When CdGe2O5 [P-1] is calculated with DFT-HSE06, the calculated Eg is 3.61 eV.
When monoclinic O52Si27 [C2] is calculated with DFT-HSE06, the calculated Eg is 5.72 eV.
We ran DFT-HSE06 on triclinic Al4Cd3Se12Zn4 [P1] and found that its calculated Eg is 2.84 eV.
We ran DFT-r2SCAN on LaWB4 [Pbam] and found that its calculated Eg is 0.33 eV.
When tetragonal Ba2Cr4NaP4 [I4mm] is calculated with DFT-HSE06, the calculated Eg is 0.00 eV.
When tetragonal thallium pertechnetate (TlTcO4) [I41/a] is calculated with DFT-HSE06, the calculated Eg is 2.83 eV.
When hexagonal O4Ta2Zn [P63/mmc] is calculated with DFT-HSE06, the calculated Eg is 1.37 eV.
When cubic Cu6Se8SnW [F-43m] is calculated with DFT-HSE06, the calculated Eg is 1.07 eV.